Calculated properties

crystal  space group  case  method  remark  result
a-InZnO (In:Zn = 1:2)  -  O atom (neighbours Zn at 2.01 Å (which has 4 O), Zn at 2.03 Å (5 O), In at 2.05 Å (4 O), In at 2.25 Å (4 O); 2.44 Å from the defect) at an O vacancy (charge 0; the missing O was bonded to 4 In; nearest metals In at 1.7 Å, In at 1.8 Å, In at 2.5 Å, Zn at 2.9 Å and In at 2.9 Å)  r2SCAN ΔSCF  not checked against measurements; a learned potential made the glass; includes a lasting rearrangement of the glass  ΔE_B(O 1s) with respect to the pristine-film O average 0.15 eV
clean NiSi(010) surface (indexed in Pnma with b as the shortest axis)  -  O atom (bonded to C, and to Si of the surface) of intact adsorbed acetone, coverage 0.89 per nm²  RPBE ΔSCF on r2SCAN+rVV10 geometries  not checked against measurements; the thin slab distorts; the surface is metastable, as it has a lower form  core-level O 1s binding-energy shift (relative to O bonded to C in gaseous acetone, after adding the adsorbate-free surface's work function) -2.29 eV
amorphous HfO2 on amorphous Al2O3  -  O atom (bonded to 1 Al at 1.75 Å and 2 Hf at 2.01 to 2.56 Å; 3.1 Å from the defect's centre; 1.3 Å into the amorphous Al2O3 from the interface) at an O vacancy (charge 0; 0.5 Å into the amorphous Al2O3 from the interface) in a stack  HSE06 ΔSCF  atoms' shifts narrowly missed their lab check; one small model of the interface  O 1s core-level shift (CLS) referenced to the same atom in the defect-free cell -0.26 eV
amorphous InGaZnO4 of low density (5.53 g/cm³)  -  O atom (neighbours Ga at 1.87 Å (which has 4 O), Zn at 1.96 Å (4 O), Zn at 2.02 Å (4 O), Zn at 2.07 Å (4 O)), defect-free, quenched sample 7  r2SCAN ΔSCF  not checked against measurements; a learned potential made the glass  ΔE_B(O 1s) with respect to the pristine-film O average 0.68 eV
a-InZnO (In:Zn = 1:1)  -  O atom (neighbours Zn at 1.92 Å (which has 4 O), Zn at 2.02 Å (4 O), Zn at 2.07 Å (4 O), In at 2.16 Å (5 O)), defect-free, quenched sample 1  LAK ΔSCF on r2SCAN geometries  not checked against measurements; a learned potential made the glass  ΔE_B(O 1s) with respect to the pristine-film O average 0.40 eV
MgO  Fm-3m, cubic  Al on the Mg site (Al_{Mg}), charge +1, atom: O with 1 Al at 1.97 Å and 5 Mg at 2.11 to 2.26 Å, 2.0 Å from the defect  PBEsol ΔSCF on r2SCAN geometries  such values missed their lab check  O 1s binding energy shift with respect to the pristine bulk 0.73 eV
p(2×2) asymmetric-dimer reconstruction of clean Si(100)  -  O atom (bonded to C, and to Si of the surface; O-C 1.31 Å, O-surface Si 1.83 Å) of intact adsorbed Cr(CO)6, coverage 0.85 per nm²  HSE06 ΔSCF on r2SCAN+rVV10 geometries  not checked against measurements; less sure, as electrons probably drifted into a level that the hole pulls down  chemical shift ΔE_b of the oxygen 1s binding energy relative to oxygen bonded to carbon in Cr(CO)6 vapour -2.64 eV
a-Al2O3 (7.2 OH/nm²)  -  O atom (bonded to H and C; donating an H bond to O) of intact adsorbed hexafluoroacetylacetone (enol), coverage 0.90 per nm²  HSE06 ΔSCF on r2SCAN+rVV10 geometries  not checked against measurements; one small patch, and a learned potential made the glass; the surface is metastable, as it has a lower form  core-level O 1s binding-energy shift (relative to O bonded to H and C in gaseous Hhfac) -1.47 eV
sandwich of non-crystalline HfO2 between TiN(001) slabs (oxygen content raised by 5.2 atoms per nm²)  -  O atom (bonded to 1 H at 0.97 Å, 1 Ti at 2.20 Å and 2 Hf at 2.33 to 2.35 Å; bonded to the added H; 2.1 Å into the amorphous HfO2 from the electrode's outer plane) at H on O's site (2.6 Å into the amorphous HfO2 from the electrode's outer plane) in a stack  PBEsol ΔSCF on r2SCAN geometries  atoms' shifts narrowly missed their lab check; one small model of the interface; the stack has a lower, rebuilt form; atoms move off their sites; the shift's zero is unsure by a few tenths of an eV  O 1s BE shift (reference: mean peak position in defect-free amorphous HfO2, 3–5.5 Å from the metal) 1.65 eV; initial-state binding-energy shift ΔE_init of O 1s w.r.t. the site average in pristine a-HfO2 at a distance of 3 to 5.5 Å from the metal 1.32 eV; O 1s ΔBE, final-state part (ref. mean line 3–5.5 Å from the metal in defect-free a-HfO2) 0.33 eV
amorphous SiO2/monolayer MoS2 stack  -  O atom (bonded to 1 H at 0.96 Å and 1 Si at 1.61 Å with an angle of 118°; 1.1 Å into the amorphous SiO2 from the interface) in a stack  PBEsol ΔSCF on HSE06+D3(BJ) geometries  atoms' shifts narrowly missed their lab check; one small model of the interface  O 1s BE shift (reference: mean peak position inside the amorphous SiO2 film) -0.60 eV; initial-state component of the oxygen 1s chemical shift from the mean peak position inside the amorphous SiO2 -0.40 eV; final-state (relaxation) component of the O 1s chemical shift referenced to the mean peak position inside the amorphous SiO2 -0.20 eV
amorphous In-Ga-Zn oxide (In:Ga:Zn = 4:1:1)  -  O atom (neighbours In at 2.10 Å (which has 5 O), In at 2.12 Å (5 O), In at 2.12 Å (5 O), In at 2.52 Å (6 O); 2.74 Å from the defect) at an O vacancy (charge +2; the missing O was bonded to 3 In and 1 Zn; nearest metals In at 2.3 Å, In at 2.4 Å, In at 2.4 Å, Zn at 2.7 Å and Ga at 3.6 Å)  HSE06 ΔSCF on r2SCAN geometries  not checked against measurements; a learned potential made the glass; includes a lasting rearrangement of the glass; without the cell's charged background, about 0.2 eV higher per unit of positive charge  ΔE_B(O 1s) with respect to the pristine-film O average 0.22 eV
SiO2-covered Si(001) (model #2)  -  O atom (bonded to 3 Si at 1.77 to 1.80 Å; 1.8 Å from the defect's centre; 0.1 Å into the amorphous SiO2 from the interface) at a Si dangling bond (backed by three O) (charge +1; 1.5 Å into the amorphous SiO2 from the interface) in a stack  PBEsol ΔSCF on HSE06 geometries  atoms' shifts narrowly missed their lab check; one small model of the interface  O 1s core-level shift (CLS) referenced to the same atom in the defect-free cell 2.23 eV; initial-state part of the defect-induced O 1s BE shift (same atom, with vs. without the defect) 2.51 eV; ΔE_B^final(O 1s), screening term only, vs. the same atom without the defect -0.28 eV
zincite (OZn)  -  In–vacancy complex (In_{Zn}–V_{O}), charge +1, atom: O with 3 Zn at 1.99 to 2.00 Å and 1 In at 2.13 Å, 2.1 Å from the defect  PBEsol ΔSCF on r2SCAN geometries  such values missed their lab check  O 1s binding energy shift with respect to the pristine bulk 0.40 eV
monoclinic O2Zr  P2_1/c, monoclinic  F–H complex (F_{i}–H_{i}), charge 0, atom: O with 1 H at 0.97 Å, 3 Zr at 2.21 to 2.37 Å, 1 F at 2.27 Å and 2 O at 2.51 to 2.69 Å, 1.0 Å from the defect  HSE06 ΔSCF on r2SCAN geometries  such values missed their lab check  O 1s XPS chemical shift vs. the equivalent site in the defect-free crystal 1.91 eV; O 1s core-level binding energy shift relative to the average over O sites in the perfect crystal 1.66 eV
amorphous oxide with a metal composition of In:Ga:Zn = 2:2:1  -  O atom (of a hydroxyl; neighbours In at 2.17 Å (which has 6 O), In at 2.26 Å (5 O), In at 2.46 Å (6 O); H at 0.988 Å; 0.99 Å from the defect) at interstitial H (charge -1; as a hydroxyl; nearest metals Zn at 2.5 Å, In at 2.6 Å, In at 2.6 Å, Zn at 2.9 Å and Ga at 3.0 Å)  HSE06 ΔSCF on r2SCAN geometries  a learned potential made the glass; metals trap two of the electrons, and in HSE06 such forms are almost never as stable as charge +1; includes a lasting rearrangement of the glass; without the cell's charged background, about 0.2 eV higher per unit of positive charge  ΔE_B(O 1s) with respect to the pristine-film O average 0.80 eV
amorphous oxide with a metal composition of In:Ga:Zn = 5:1:3  -  O atom (neighbours Ga at 1.97 Å (which has 6 O), In at 2.10 Å (6 O), In at 2.11 Å (6 O), In at 2.40 Å (5 O)), defect-free, quenched sample 4  HSE06 ΔSCF on r2SCAN geometries  not checked against measurements; a learned potential made the glass  ΔE_B(O 1s) with respect to the pristine-film O average -0.20 eV
amorphous oxide with a metal composition of In:Ga:Zn = 1:1:4  -  O atom (neighbours Ga at 1.85 Å (which has 4 O), Zn at 2.01 Å (4 O), Zn at 2.01 Å (5 O), Zn at 2.03 Å (4 O)), defect-free, quenched sample 4  r2SCAN ΔSCF  not checked against measurements; a learned potential made the glass  ΔE_B(O 1s) with respect to the pristine-film O average 0.59 eV
rutile O2Sn  -  Pt on the Sn site (Pt_{Sn}), charge 0, atom: O with 1 Pt at 2.03 Å and 2 Sn at 2.07 Å, 2.0 Å from the defect  HSE06 ΔSCF on r2SCAN geometries  such values missed their lab check  O 1s binding energy shift with respect to the pristine bulk 0.10 eV
amorphous In-Ga-Zn oxide (In:Ga:Zn = 2:1:1)  -  O atom (neighbours Ga at 1.83 Å (which has 4 O), Zn at 1.92 Å (4 O), Zn at 1.98 Å (3 O); 2.83 Å from the defect) at interstitial H (charge -1; as H on metal; nearest metals Zn at 1.6 Å, In at 2.0 Å, In at 2.4 Å, Zn at 2.8 Å and Ga at 3.7 Å)  HSE06 ΔSCF on r2SCAN geometries  not checked against measurements; a learned potential made the glass; usually not the lowest form at this charge; includes a lasting rearrangement of the glass; without the cell's charged background, about 0.2 eV higher per unit of positive charge  ΔE_B(O 1s) with respect to the pristine-film O average -0.41 eV
amorphous In-Ga oxide (In:Ga = 1:5)  -  O atom (neighbours Ga at 1.81 Å (which has 4 O), Ga at 2.03 Å (6 O), In at 2.20 Å (5 O)), defect-free, quenched sample 1  r2SCAN ΔSCF  not checked against measurements; a learned potential made the glass  ΔE_B(O 1s) with respect to the pristine-film O average -0.19 eV
SiO2 on the (001) surface of relaxed Si0.5Ge0.5  -  O atom (bonded to 2 Si at 1.62 to 1.64 Å with an angle of 148°; 0.4 Å into the Si0.5Ge0.5 from the interface) in a stack  HSE06 ΔSCF  atoms' shifts narrowly missed their lab check; one small model of the interface; the alloy is an ordered stand-in; includes this model's interface dipole  O 1s BE shift (reference: mean peak position inside the amorphous SiO2 film) -1.43 eV
a-Al2O3/a-SiO2 stack  -  O atom (bonded to 3 Al at 1.79 to 1.90 Å; 3.4 Å from the defect's centre; 3.8 Å into the amorphous Al2O3 from the interface) at an O vacancy (charge +2; 4.4 Å into the amorphous Al2O3 from the interface) in a stack  r2SCAN ΔSCF on HSE06 geometries  atoms' shifts narrowly missed their lab check; one small model of the interface; includes a wider rearrangement of the stack  O 1s chemical shift from the average binding energy in the bulk-like region of the amorphous Al2O3 in the absence of the defect 1.18 eV
amorphous oxide with a metal composition of In:Ga:Zn = 4:2:3  -  O atom (neighbours In at 2.05 Å (which has 5 O), In at 2.10 Å (5 O), In at 2.11 Å (6 O)), defect-free, quenched sample 2  r2SCAN ΔSCF  not checked against measurements; a learned potential made the glass  ΔE_B(O 1s) with respect to the pristine-film O average -0.36 eV
dried a-SiO2 with strained, exposed Si atoms and 1.4 free OH groups per nm²  -  O atom (in C5H7O2; bonded to C, and to Si of the surface; O-C 1.30 Å, O-surface Si 1.74 Å) of reacted acetylacetone (enol) (split into C5H7O2 (on Si) and H (on O)), coverage 0.69 per nm²  PBEsol ΔSCF on r2SCAN+rVV10 geometries  not checked against measurements; one small patch, and a learned potential made the glass; the surface is metastable, as it has a lower form; other products may be lower  O 1s binding energy shift relative to O bonded to C in gas-phase acetylacetone 1.84 eV